Simulation summary

compound  case  functional  remark  reactive chemisorption energy, gas-phase reference (negative = exothermic) [eV]
NH₃ adsorbed on an α-cristobalite SiO₂(101) slab carrying 4.9 OCH₃ per nm²  coverage 0.61 per nm², reacted: split into CH5N (with CH3 from the surface, unbound) and H (on O), 1 N-H bond opened  ωB97M-V//r2SCAN+rVV10  not checked against measurements; other products may be lower  -0.80
SF₆ on Si(100)-(2×1) with each dimer atom capped by a single F  coverage 0.85 per nm², reacted: split into SF4 (unbound) and 2 × F (on Si), 2 S-F bonds opened  RPBE-D3//r2SCAN+rVV10  not checked against measurements; other products may be lower  -4.02